Task: estimate the PBE+D3(BJ) result for 1T-stannic selenide.
Answer: electron band mass 0.26 m_e
Experiment gives it an electron mass of 0.4 m_e (trigonal).

Q: What does r²SCAN give for the ytterbium silicide YbSi in Cmcm (+1.6% axial strain along [100] at fixed cross-section) (remark: doubtful)?
A: The average Fermi velocity is 3.714 10⁵ m/s.